Simulation summary

compound	space group	system	method	remark	result
Fe₂MnGe₃	Cmmm	-	PBEsol+SOC	-	density of electronic states g(E) within roughly 0.2 eV on either side of the Fermi level 0.664 states/eV per atom; highest spin moment of any atom 2.062 Bohr magnetons; maximum absolute m_orb over all atomic sites 0.050 Bohr magnetons
W2Hf2C3	C2/m	-	DFT (LDA)	-	density of electronic states g(E) within roughly 0.2 eV on either side of the Fermi level 0.410 states/eV per atom
Hf5RhIr4	P4/mmm	on the lattice of Hf5RhCo4	DFT-PBEsol	-	density of electronic states g(E) within roughly 0.2 eV on either side of the Fermi level 0.985 states/eV per atom
Pd₇Rh₂	Fmmm	-	DFT-PBEsol	-	density of electronic states g(E) within roughly 0.2 eV on either side of the Fermi level 1.980 states/eV per atom; near-EF spin polarization -6.75 %; highest spin moment of any atom 0.549 Bohr magnetons
MoTe₂ (molybdenum(IV) telluride)	-	nanosheet	DFT-r2SCAN	-	density of electronic states g(E) within roughly 0.2 eV on either side of the Fermi level 0.154 states/eV per atom
Cu3Sn	P63/mmc	-	DFT-r2SCAN	doubtful	density of electronic states g(E) within roughly 0.2 eV on either side of the Fermi level 0.268 states/eV per atom
Ni₅ZrSc₄	P4/mmm	-	SG4	-	density of electronic states g(E) within roughly 0.2 eV on either side of the Fermi level 0.812 states/eV per atom
GaRu₂La	Cmcm	-	vdW-DF-cx	-	density of electronic states g(E) within roughly 0.2 eV on either side of the Fermi level 0.779 states/eV per atom
GaNi₆Mg	P4/mmm	-	DFT-PBEsol	-	density of electronic states g(E) within roughly 0.2 eV on either side of the Fermi level 0.986 states/eV per atom; near-EF spin polarization -45.08 %; VRH shear modulus G 79.89 GPa; VRH Young's modulus 208.2 GPa; elastic modulus C11 232.1 GPa; elastic modulus C12 144.7 GPa
RuVTi₂N₄	P6̄m2	using the Ti₂ZrRuN₄ cell parameters	DFT-PBEsol	-	density of electronic states g(E) within roughly 0.2 eV on either side of the Fermi level 0.474 states/eV per atom
Mo2Co3Al	Cmmm	-	vdW-DF3-opt2	-	density of electronic states g(E) within roughly 0.2 eV on either side of the Fermi level 0.783 states/eV per atom
SnInNiPd	P4mm	using the PdNiInBi cell parameters	rMS-RPBEl	-	density of electronic states g(E) within roughly 0.2 eV on either side of the Fermi level 0.416 states/eV per atom; Fermi velocity averaged over the Fermi surface 6.340 10⁵ m/s
Ni₂CoTi	P4/mmm	-	LAK	doubtful	density of electronic states g(E) within roughly 0.2 eV on either side of the Fermi level 0.407 states/eV per atom; Fermi velocity averaged over the Fermi surface 2.081 10⁵ m/s; near-EF spin polarization -73.92 %; highest spin moment of any atom 1.341 Bohr magnetons
CuFr₂Cl₅	P4/mmm	ε_biax = -0.75% in the (001) plane	DFT-r2SCAN	-	density of electronic states g(E) within roughly 0.2 eV on either side of the Fermi level 0.350 states/eV per atom; near-EF spin polarization 60.26 %; strain-induced change in total energy 0.437 meV atom⁻¹; average in-plane stress (tensile positive) -0.120 GPa
TiCr₄C₅	R3̄m	-	DFT-PBEsol	-	density of electronic states g(E) within roughly 0.2 eV on either side of the Fermi level 0.836 states/eV per atom; near-EF spin polarization 38.78 %; highest spin moment of any atom 1.132 Bohr magnetons
YCa₃	Cmmm	-	TPSS	-	density of electronic states g(E) within roughly 0.2 eV on either side of the Fermi level 1.879 states/eV per atom; Fermi velocity averaged over the Fermi surface 1.587 10⁵ m/s